Task: estimate the r²SCAN+rVV10 result for the (013) facet of MnP-type palladium monosilicide (space group Pnma).
Answer: specific surface energy 1.55 J/m2

Q: What does DFT-r2SCAN give for the (20-21) facet of OsRe3Sc2 (space group P6_3/mmc)?
A: The specific surface energy is 2.77 J/m2.

Task: estimate the DFT-r2SCAN result for the (31-4) surface of Al2SiO5 (space group C2/c).
Answer: specific surface energy 1.56 J/m2

Q: What does DFT-r2SCAN give for the (001) facet of AlCuMgLi (space group I-4m2)?
A: The specific surface energy is 1.06 J/m2.

Q: What does DFT-r2SCAN give for the (021) facet of Pd5Ge3 (space group C2/c)?
A: The specific surface energy is 1.02 J/m2.

Q: What does DFT-r2SCAN give for the (11-20) facet of CrB2 (chromium diboride) (space group R-3m)?
A: The specific surface energy is 2.68 J/m2.

Task: estimate the DFT-r2SCAN result for the (001) facet of SnMgBa (space group P4/nmm).
Answer: specific surface energy 0.30 J/m2

Q: What does DFT-r2SCAN give for the (311) surface of Sc6WN8 (space group Fm-3m)?
A: The specific surface energy is 2.05 J/m2.

Q: What does r²SCAN+rVV10 give for the (112) facet of alpha-tellurium dioxide?
A: The specific surface energy is 0.71 J/m2.

Q: What does DFT-r2SCAN give for the (111) surface of Ba2Zr5N8 (space group Cm)?
A: The specific surface energy is 1.06 J/m2.

Task: estimate the DFT-r2SCAN result for the (11-20) facet of Co3NiGe6Te6 (space group R-3).
Answer: specific surface energy 0.78 J/m2

Task: estimate the DFT-r2SCAN result for the (31-1) facet of Ti5N2 (space group C2/c).
Answer: specific surface energy 2.52 J/m2

Task: estimate the DFT-r2SCAN result for the (01-12) facet of Al2SiSe (space group R32).
Answer: specific surface energy 0.49 J/m2

Q: What does r²SCAN+rVV10 give for the (0001) facet of GeNb2MoS6 (space group P6_3/mcm)?
A: The specific surface energy is 0.29 J/m2.

Q: What does DFT-r2SCAN give for the (011) facet of TaTi3N2 (space group Cmcm)?
A: The specific surface energy is 2.51 J/m2.

Q: What does DFT-r2SCAN give for the (010) facet of Al7CuZr4 (space group P2/m)?
A: The specific surface energy is 1.93 J/m2.

Q: What does r²SCAN+rVV10 give for the (010) facet of Na3ScF6 (sodium hexafluoroscandate) (space group P2_1/c) (remark: perhaps lowered by a distortion)?
A: The specific surface energy is 0.56 J/m2.

Task: estimate the DFT-r2SCAN result for the (331) facet of SnFeNb (space group F-43m).
Answer: specific surface energy 1.97 J/m2

Task: estimate the DFT-r2SCAN result for the (100) facet of Nb2MgSe4 (space group Pbcn).
Answer: specific surface energy 0.65 J/m2

Q: What does DFT-r2SCAN give for the (310) facet of Pt2Fe4Y (space group P4_2/mnm)?
A: The specific surface energy is 1.83 J/m2.

Q: What does DFT-r2SCAN give for the (0001) facet of Mg4KP3 (space group R-3m) (remark: may be polar)?
A: The specific surface energy is 0.72 J/m2.

Q: What does r²SCAN+rVV10 give for the (21-31) facet of Ge28Sb3 (space group R3m)?
A: The specific surface energy is 1.10 J/m2.

Task: estimate the r²SCAN+U result for the (210) facet of MnGe2O6 (space group P4_2/mnm) (remark: may be polar).
Answer: specific surface energy 1.36 J/m2

Task: estimate the r²SCAN+rVV10 result for the (100) surface of K3BiTe3 (space group P213) (another cut).
Answer: specific surface energy 0.39 J/m2